DFT results

According to LC-ωPBE-D3(BJ)/SMD//B3LYP-D4, the aqueous-phase hydrolysis of the Ga-P linkage by H3O⁺ in the Ga(OH)2(H2O)-PH2 cluster representing GaP (4 further explicit waters, etchant at 1 mol/L, hydrolysis) (remark: this method missed its lab check; includes the metal's uptake of water; the metal may hold too few waters) has a Gibbs free energy of the reactant complex relative to the separated reactants at 25 °C of -20.0 kJ mol⁻¹, a ΔG(TS1) vs. separated reactants (H transfer, 25 °C) of 34.5 kJ mol⁻¹, a Gibbs free energy of the intermediate (bond intact, no new ligand other than water on the metal) relative to the separated reactants at 25 °C of -10.0 kJ mol⁻¹ and a product-complex free energy at 25 °C, referenced to the free reactants of -24.5 kJ mol⁻¹.
According to LC-ωPBE-D3(BJ)/SMD//B3LYP-D4, the aqueous cleavage of the Ge-O bond of GeH(GeH3)2-OH (a cluster model of germanium) by HF with H3O⁺ (3 further explicit waters, etchant at 1 mol/L, its parts already together, associative path) (remark: this method missed its lab check) has a Gibbs free energy of the reactant complex relative to the separated reactants at 25 °C of 7.2 kJ mol⁻¹, a ΔG(INT) vs. separated reactants (adduct, 25 °C) of 9.9 kJ mol⁻¹ and a product-complex free energy at 25 °C, referenced to the free reactants of -2.0 kJ mol⁻¹.
At the LC-ωPBE-D3(BJ)/SMD//B3LYP-D4 level, the acid-hydrolytic rupture of the Si–N linkage of SiF3-N(SiH3)2 (a molecular model of silicon nitride) by H3O⁺ in aqueous media (3 further explicit waters, etchant at 1 mol/L, associative path) (remark: this method missed its lab check) shows a Gibbs free energy of the reactant complex relative to the separated reactants at 25 °C of 37.5 kJ mol⁻¹, a ΔG of TS1 for Si-O bond formation at 25 °C with respect to the separate reactants of 60.6 kJ mol⁻¹, a ΔG of the first intermediate (adduct) vs. separated reactants at 25 °C of 54.5 kJ mol⁻¹, a Gibbs energy ΔG of the 2nd intermediate (addition complex) relative to the infinitely separated reactants at 25 °C of 58.7 kJ mol⁻¹, a G(TS3, H transfer) − G(isolated reactants) at 25 °C of 65.4 kJ mol⁻¹ and a relative free energy ΔG of the adduct INT3 at 25 °C with the separated reactants as reference of 28.7 kJ mol⁻¹.
According to ωB97M-V/SMD//B3LYP-D4, the aqueous cleavage of the Si-O bond of Si(NH2)2(OH)-OSiH3 (a cluster model of silicon oxynitride) by HF with H3O⁺ (3 further explicit waters, etchant at 1 mol/L, its parts already together, associative path) (remark: this method missed its lab check) has a Gibbs free energy of the reactant complex relative to the separated reactants at 25 °C of -20.4 kJ mol⁻¹, a Gibbs activation energy ΔG‡ of TS1 measured from the separate reactants (2 H transfers with formation of the Si-F bond, 25 °C) of -11.8 kJ mol⁻¹, a ΔG of the first intermediate (adduct) vs. separated reactants at 25 °C of -65.5 kJ mol⁻¹, a Gibbs free energy of TS2 (2 H transfers) relative to the separated reactants at 25 °C of -60.8 kJ mol⁻¹, a Gibbs energy ΔG of the 2nd intermediate (addition complex) relative to the infinitely separated reactants at 25 °C of -108.2 kJ mol⁻¹ and a TS3 free energy referenced to the free reactants (Si-O bond making, 25 °C) of -87.9 kJ mol⁻¹.
According to ωB97M-V/C-PCM//B3LYP-D4, Si–O bond cleavage in Si(OH)3-OSiH3 (SiO2 cluster model) by HO2⁻ in aqueous solution with the anion's O–O bond left intact (3 further explicit waters, etchant at 1 mol/L, associative path) (remark: this method missed its lab check) has a Gibbs free energy of the reactant complex relative to the separated reactants at 25 °C of -22.3 kJ mol⁻¹, a ΔG of TS1 for Si-O bond formation at 25 °C with respect to the separate reactants of 13.2 kJ mol⁻¹, a ΔG(INT) vs. separated reactants (adduct, 25 °C) of -4.7 kJ mol⁻¹, a ΔG of TS2 vs. separated reactants (Si–O cleavage, 25 °C) of 37.8 kJ mol⁻¹ and a product-complex free energy at 25 °C, referenced to the free reactants of -3.5 kJ mol⁻¹.
According to ωB97M-V/SMD//B3LYP-D4, the aqueous cleavage of the Si-O bond of Si(OH)3-OB(OH)3⁻ (a cluster model of borosilicate glass) by F⁻ (3 further explicit waters, etchant at 1 mol/L, associative path) (remark: this method missed its lab check; continuum solvation is poor at so high a charge) has a Gibbs free energy of the reactant complex relative to the separated reactants at 25 °C of 20.3 kJ mol⁻¹, a ΔG of TS1 for Si-F bond formation at 25 °C with respect to the separate reactants of 56.6 kJ mol⁻¹, a ΔG of the first intermediate (adduct) vs. separated reactants at 25 °C of 51.1 kJ mol⁻¹, a Gibbs energy ΔG of the 2nd intermediate (addition complex) relative to the infinitely separated reactants at 25 °C of 75.3 kJ mol⁻¹, a G_rel of the 3rd TS (Si-O bond-breaking step, T = 25 °C, zero at isolated reactants) of 81.0 kJ mol⁻¹ and a product-complex free energy at 25 °C, referenced to the free reactants of 39.8 kJ mol⁻¹.
According to LC-ωPBE-D3(BJ)/SMD//B3LYP-D4, the aqueous cleavage of the Si-C bond of Si(OH)3-CH2SiH3 (a cluster model of SiC or SiCO) by water (4 further explicit waters, in pure water, associative path) (remark: this method missed its lab check) has a Gibbs free energy of the reactant complex relative to the separated reactants at 25 °C of 18.7 kJ mol⁻¹, a Gibbs activation energy ΔG‡ of TS1 measured from the separate reactants (2 H transfers with formation of the Si-O bond, 25 °C) of 100.3 kJ mol⁻¹, a ΔG(INT) vs. separated reactants (adduct, 25 °C) of 100.8 kJ mol⁻¹, a G_rel(TS2) at 25 °C (Si–C bond rupture and H transfer, separated reactants = 0) of 191.6 kJ mol⁻¹ and a product-complex free energy at 25 °C, referenced to the free reactants of -58.8 kJ mol⁻¹.
At the ωB97M-V/C-PCM//B3LYP-D4 level, HF2⁻-mediated Si–N bond scission in the SiCN model cluster Si(CH3)2(NH2)-NHSiH3 in water (3 further explicit waters, etchant at 1 mol/L, associative path) (remark: this method missed its lab check) shows a Gibbs free energy of the reactant complex relative to the separated reactants at 25 °C of 31.8 kJ mol⁻¹, a ΔG of TS1 for Si-F bond formation at 25 °C with respect to the separate reactants of 65.7 kJ mol⁻¹, a ΔG of the first intermediate (adduct) vs. separated reactants at 25 °C of 2.1 kJ mol⁻¹, a Gibbs energy ΔG of the 2nd intermediate (addition complex) relative to the infinitely separated reactants at 25 °C of 76.6 kJ mol⁻¹ and a product-complex free energy at 25 °C, referenced to the free reactants of -4.0 kJ mol⁻¹.